Computed values

When BaMg2AgGe in I4mm, no. 107 is calculated with DFT-r2SCAN, the intrinsic resistivity at 300 K is 23.0 μΩ·cm.